Task: estimate the r²SCAN+U+rVV10 result for SnTiCsBr6 (space group No. 5).
Answer: formation energy from the elements -1.35 eV/atom

Q: What does DFT (r2SCAN) give for FeMnYB2 (space group No. 119)?
A: The formation energy from the elements is -0.36 eV/atom.

Q: What does DFT (r2SCAN) give for NaBa2AgO4 (space group P4/mmm)?
A: The formation energy from the elements is -1.87 eV/atom.

Task: estimate the r²SCAN+rVV10 result for MnCaBaSe3 (space group No. 63).
Answer: formation energy from the elements -1.88 eV/atom

Task: estimate the r²SCAN+rVV10 result for SrYAgTe3 (space group P21/m).
Answer: formation energy from the elements -1.43 eV/atom

Task: estimate the r²SCAN+rVV10 result for ordered Rb0.5K0.5Br (space group No. 123).
Answer: formation energy from the elements -1.97 eV/atom

Q: What does DFT (r2SCAN) give for In9Pd2Ba3 (space group No. 71)?
A: The formation energy from the elements is -0.55 eV/atom.

Q: What does DFT (r2SCAN) give for Sn2NiHf6 (space group No. 189)?
A: The formation energy from the elements is -0.41 eV/atom.

Task: estimate the r²SCAN+U result for CaMnSe2O8 (space group No. 148).
Answer: formation energy from the elements -1.51 eV/atom

Q: What does DFT (r2SCAN) give for PdCo2 (space group No. 139)?
A: The formation energy from the elements is 0.05 eV/atom.

Q: What does DFT (r2SCAN) give for Ga3La3Si (space group No. 44)?
A: The formation energy from the elements is -0.77 eV/atom.

Q: What does r²SCAN+U give for BaNiF5 (space group Immm)?
A: The formation energy from the elements is -2.93 eV/atom.

Task: estimate the DFT (r2SCAN) result for manganese (space group No. 63).
Answer: formation energy from the elements 0.00 eV/atom
As measured, Mn (β, P4332) has a formation enthalpy of 2 kJ/mol (298 K).

Q: What does DFT (r2SCAN) give for BaAgIn (space group C2/m)?
A: The formation energy from the elements is -0.41 eV/atom.

Task: estimate the DFT (r2SCAN) result for LaNiIn (space group C2/m).
Answer: formation energy from the elements -0.54 eV/atom

Task: estimate the DFT (r2SCAN) result for AlAgNa2As2 (space group No. 72).
Answer: formation energy from the elements -0.55 eV/atom

Q: What does DFT (r2SCAN) give for Al3PtMg (space group No. 62)?
A: The formation energy from the elements is -0.55 eV/atom.

Task: estimate the DFT (r2SCAN) result for PdZrHf (space group No. 107).
Answer: formation energy from the elements -0.51 eV/atom

Task: estimate the DFT (r2SCAN) result for Pt3PdMg4 (space group No. 166).
Answer: formation energy from the elements -0.85 eV/atom

Q: What does DFT (r2SCAN) give for Au2Cu6Rh (space group No. 191)?
A: The formation energy from the elements is 0.05 eV/atom.

Q: What does r²SCAN+rVV10 give for C16H20Cl2CuN4O10 (space group P-1)?
A: The formation energy from the elements is -0.20 eV/atom.

Task: estimate the DFT (r2SCAN) result for RuLiF6 (space group No. 148).
Answer: formation energy from the elements -2.34 eV/atom

Q: What does r²SCAN+rVV10 give for Dy2CeRb3S6 (space group No. 12)?
A: The formation energy from the elements is -2.16 eV/atom.

Task: estimate the DFT (r2SCAN) result for Nb2YbRb2O7 (space group No. 139).
Answer: formation energy from the elements -2.83 eV/atom

Q: What does DFT (r2SCAN) give for ZnRhMgSc (space group No. 216)?
A: The formation energy from the elements is -0.53 eV/atom.

Q: What does DFT (r2SCAN) give for Mg5La2Ca (space group No. 139)?
A: The formation energy from the elements is -0.08 eV/atom.

Task: estimate the DFT (r2SCAN) result for Co4YLaB4 (space group No. 123).
Answer: formation energy from the elements -0.48 eV/atom

Q: What does r²SCAN+rVV10 give for CsPbInCl6 (space group P312)?
A: The formation energy from the elements is -1.64 eV/atom.

Q: What does DFT (r2SCAN) give for CuYGe3 (space group No. 10)?
A: The formation energy from the elements is -0.41 eV/atom.

Task: estimate the r²SCAN+U result for Nb2CrO6 (space group No. 136).
Answer: formation energy from the elements -2.80 eV/atom

Task: estimate the r²SCAN+rVV10 result for GaC5NH5I3 (space group No. 2).
Answer: formation energy from the elements -0.20 eV/atom

Q: What does DFT (r2SCAN) give for V2IrN (space group R-3m)?
A: The formation energy from the elements is -0.92 eV/atom.